{"formula": "alpha-AlF₃ (011̄2), 5-fold coordinated site", "case": "reaction Al(THF)* + 3 F* → Al vacancy + AlF3(THF)(g) at a top Al atom (originally bonded to 5 F), 1.92 nm² slab cell", "xc": "rev-vdW-DF2//r2SCAN+rVV10", "remark": "not checked against measurements", "energy required for desorption of the etch product [eV]": 4.96}
{"formula": "surface-fluorinated monoclinic HfO₂(1̄11) (F coverage: 18.3 atoms/nm²)", "case": "reaction Hf(CF3COO)* + 3 F* → Hf vacancy + HfF3(CF3COO)(g) at a top Hf atom (originally bonded to already come out onto the surface, 6.3 Å from its site, and has 6 F), after surface restructuring, in a cell of 1.31 nm²", "xc": "rev-vdW-DF2//r2SCAN+rVV10", "remark": "not checked against measurements; the surface has many rebuilt forms, and lower ones may exist; the surface is metastable, as it has a lower form", "energy required for desorption of the etch product [eV]": 2.35}
{"formula": "a-Al₂O₃ with an areal fluorine density of 7.2×10¹⁴ cm⁻²", "case": "reaction AlBr* + 2 F* → Al vacancy + AlF2Br(g) at a top Al atom (originally bonded to 2 O and 2 F), 1.11 nm² slab cell", "xc": "r2SCAN+rVV10", "remark": "not checked against measurements; one patch of a glass that a learned potential made; the surface is metastable, as it has a lower form", "energy required for desorption of the etch product [eV]": 3.29}